## α-cristobalite SiO2(101) with 4.9 single silanols per nm², (1-ethyl-1,4-cyclohexadiene)(ethylbenzene)ruthenium adsorbed, 1.63 nm² cell
r²SCAN+rVV10 results
change in the cell's dipole moment on adsorption (positive if its positive end points outward): 0.67 e Å
zero-point correction to the adsorption energy: 0.05 eV
harmonic entropy of adsorption (250 °C, 1 bar): -206 J/(mol K)

## OH-terminated amorphous HfO<sub>2</sub> (6.7 OH nm⁻²), H2O adsorbed on a full inhibitor layer of 1,2,4-triazole (bound by triazole + OH* → C2H2N3* + H2O; 4.2 per nm²), surface cell area 1.19 nm²
r²SCAN+rVV10 results
remark: one patch of a glass that a learned potential made
change in the cell's dipole moment on adsorption (positive if its positive end points outward): 0.00 e Å
zero-point correction to the adsorption energy: 0.11 eV

## H/Ge(100)-(2×1) at one H per dimer atom, bis(ethylcyclopentadienyl)ruthenium adsorbed, surface cell area 1.28 nm²
r²SCAN+rVV10 results
change in the cell's dipole moment on adsorption (positive if its positive end points outward): 0.14 e Å
zero-point correction to the adsorption energy: 0.00 eV
harmonic entropy of adsorption (250 °C, 1 bar): -180 J/(mol K)

## bare Cu(111) surface, bis(1-dimethylamino-2-propoxo)copper adsorbed, surface cell area 1.48 nm²
r²SCAN+rVV10 results
remark: a lower, reacted state exists
change in the cell's dipole moment on adsorption (positive if its positive end points outward): 1.17 e Å
change in work function on adsorption: -1.43 eV
zero-point correction to the adsorption energy: -0.06 eV
harmonic entropy of adsorption (250 °C, 1 bar): -202 J/(mol K)

## wurtzite-type CoO(0001) surface with a bridging OH coverage of 5.7 nm⁻² (model of the native oxide of Co), bis(ethylbenzene)molybdenum adsorbed, surface cell area 1.40 nm²
r²SCAN+rVV10 results
change in the cell's dipole moment on adsorption (positive if its positive end points outward): 0.43 e Å
zero-point correction to the adsorption energy: 0.03 eV
harmonic entropy of adsorption (250 °C, 1 bar): -200 J/(mol K)

## hydroxylated monoclinic ZrO2(-111), with 4.5 bridging OH per nm², carrying the product of Mo(C6H6)2 → Mo(C6H6)* + C6H6, H2 adsorbed, 1.33 nm² cell
r²SCAN+rVV10 results
remark: the precursor's own reaction is doubtful
change in the cell's dipole moment on adsorption (positive if its positive end points outward): 0.00 e Å
zero-point correction to the adsorption energy: 0.07 eV
harmonic entropy of adsorption (250 °C, 1 bar): -79 J/(mol K)

## AlN(0001), with NH2 on three in four of the top Al atoms and NH3 on the rest, carrying the product of N-H* + Ru(EtCp)(NC4H4) → N-Ru(EtCp)* + pyrrole, H2 adsorbed, surface cell area 1.00 nm²
r²SCAN+rVV10 results
remark: the polar slab has an unscreened field; the precursor's own reaction is doubtful
change in the cell's dipole moment on adsorption (positive if its positive end points outward): 0.00 e Å
zero-point correction to the adsorption energy: 0.05 eV
harmonic entropy of adsorption (250 °C, 1 bar): -68 J/(mol K)

## H/Si(100)-(2×1) at one H per dimer atom, bis(acetylacetonato)dioxomolybdenum adsorbed, surface cell area 2.36 nm²
r²SCAN+rVV10 results
change in the cell's dipole moment on adsorption (positive if its positive end points outward): 1.04 e Å
zero-point correction to the adsorption energy: 0.00 eV
harmonic entropy of adsorption (250 °C, 1 bar): -190 J/(mol K)

## pristine (100) surface of TiC, Mo(CO)6 adsorbed, surface cell area 1.21 nm²
r²SCAN+rVV10 results
change in the cell's dipole moment on adsorption (positive if its positive end points outward): -0.31 e Å
change in work function on adsorption: 0.46 eV
zero-point correction to the adsorption energy: 0.05 eV
harmonic entropy of adsorption (250 °C, 1 bar): -232 J/(mol K)

## bare Ru(0001) surface, bis(1-dimethylamino-2-propoxo)copper adsorbed, surface cell area 1.57 nm²
r²SCAN+rVV10 results
remark: the adsorbed molecule has a nearly broken bond
change in the cell's dipole moment on adsorption (positive if its positive end points outward): 1.65 e Å
change in work function on adsorption: -1.91 eV
zero-point correction to the adsorption energy: -0.04 eV
harmonic entropy of adsorption (250 °C, 1 bar): -217 J/(mol K)

## bare cubic TaN(100), distorted, MoOCl4 adsorbed, 1.54 nm² cell
r²SCAN+rVV10 results
remark: a bond of the adsorbed molecule is much longer than in the gas; a structure isn't fully relaxed; the ideal slab's distortion is peculiar to this cell
change in the cell's dipole moment on adsorption (positive if its positive end points outward): -1.51 e Å
change in work function on adsorption: 1.67 eV
zero-point correction to the adsorption energy: 0.05 eV
harmonic entropy of adsorption (250 °C, 1 bar): -219 J/(mol K)

## O-precovered W(110) (θ = 0.5 ML, threefold hollows, 2×1 structure), bis(ethylcyclopentadienyl)ruthenium adsorbed, surface cell area 1.13 nm²
r²SCAN+rVV10 results
change in the cell's dipole moment on adsorption (positive if its positive end points outward): 0.46 e Å
change in work function on adsorption: -0.75 eV
zero-point correction to the adsorption energy: -0.01 eV
harmonic entropy of adsorption (250 °C, 1 bar): -177 J/(mol K)

## pristine (100) surface of TiN, H2 adsorbed on a full inhibitor layer of methanethiol (bound by MeSH → CH3S* + ½ H2; 6.2 per nm²), surface cell area 1.78 nm²
r²SCAN+rVV10 results
change in the cell's dipole moment on adsorption (positive if its positive end points outward): 0.02 e Å
change in work function on adsorption: -0.03 eV
zero-point correction to the adsorption energy: 0.15 eV
harmonic entropy of adsorption (250 °C, 1 bar): -117 J/(mol K)

## amorphous MoO<sub>3</sub> slab with a surface OH density of 4.1 per nm², modeling the native oxide on molybdenum, H2O adsorbed on a full inhibitor layer of ethanol (bound by EtOH + OH* → C2H5O* + H2O; 3.4 per nm²), surface cell area 1.46 nm²
r²SCAN+rVV10 results
remark: one patch of a glass that a learned potential made
change in the cell's dipole moment on adsorption (positive if its positive end points outward): 0.08 e Å
zero-point correction to the adsorption energy: 0.12 eV
harmonic entropy of adsorption (250 °C, 1 bar): -148 J/(mol K)

## pristine (110) surface of NiAl, tricarbonyl(trimethylenemethane)ruthenium adsorbed, surface cell area 0.92 nm²
r²SCAN+rVV10 results
remark: the adsorbed molecule has a nearly broken bond
change in the cell's dipole moment on adsorption (positive if its positive end points outward): 0.27 e Å
change in work function on adsorption: -0.51 eV
zero-point correction to the adsorption energy: -0.09 eV
harmonic entropy of adsorption (250 °C, 1 bar): -220 J/(mol K)

## bare WC(0001), ending in W, MoO2Cl2 adsorbed, 0.88 nm² cell
r²SCAN+rVV10 results
remark: a bond of the adsorbed molecule is much longer than in the gas; a lower, reacted state exists; a structure isn't fully relaxed
change in the cell's dipole moment on adsorption (positive if its positive end points outward): 0.11 e Å
change in work function on adsorption: -0.24 eV
zero-point correction to the adsorption energy: 0.02 eV
harmonic entropy of adsorption (250 °C, 1 bar): -196 J/(mol K)

## bare amorphous Al2O3, bis(cyclopentadienyl)ruthenium adsorbed, 1.11 nm² cell
r²SCAN+rVV10 results
remark: includes a rearrangement of the surface; one patch of a glass that a learned potential made
change in the cell's dipole moment on adsorption (positive if its positive end points outward): 1.41 e Å
zero-point correction to the adsorption energy: 0.06 eV
harmonic entropy of adsorption (250 °C, 1 bar): -177 J/(mol K)

## W native oxide, modeled as a-WO<sub>3</sub> with 4.1 OH/nm², H2O adsorbed on a full inhibitor layer of trimethoxy(propyl)silane (bound by Si(nPr)(OMe)3 + H* → SiC5H13O2* + CH4O; 2.0 per nm²), surface cell area 1.46 nm²
r²SCAN+rVV10 results
remark: one patch of a glass that a learned potential made
change in the cell's dipole moment on adsorption (positive if its positive end points outward): -0.16 e Å
zero-point correction to the adsorption energy: 0.08 eV
harmonic entropy of adsorption (250 °C, 1 bar): -121 J/(mol K)

## β-Si3N4(0001) with 6.0 OH and 6.0 NH per nm², carrying the product of O-H* + MoCp2H2 → O-MoH(C5H5)2* + H2, H2 adsorbed, surface cell area 1.50 nm²
r²SCAN+rVV10 results
remark: the slab has a lower form
change in the cell's dipole moment on adsorption (positive if its positive end points outward): 0.00 e Å
zero-point correction to the adsorption energy: 0.05 eV
harmonic entropy of adsorption (250 °C, 1 bar): -67 J/(mol K)

## bare Pt(111), H2 adsorbed on a full inhibitor layer of acetic acid (bound by AcOH → C2H3O2* + ½ H2; 7.2 per nm²), 1.67 nm² cell
r²SCAN+rVV10 results
remark: a bond of the adsorbed molecule is much longer than in the gas
change in the cell's dipole moment on adsorption (positive if its positive end points outward): 0.03 e Å
change in work function on adsorption: -0.04 eV
zero-point correction to the adsorption energy: 0.13 eV
harmonic entropy of adsorption (250 °C, 1 bar): -123 J/(mol K)

## bare Co(0001), (2,4-dimethylpentadienyl)(ethylcyclopentadienyl)ruthenium adsorbed, 0.84 nm² cell
r²SCAN+rVV10 results
remark: a lower, reacted state exists
change in the cell's dipole moment on adsorption (positive if its positive end points outward): 0.81 e Å
change in work function on adsorption: -1.74 eV
zero-point correction to the adsorption energy: -0.05 eV
harmonic entropy of adsorption (250 °C, 1 bar): -185 J/(mol K)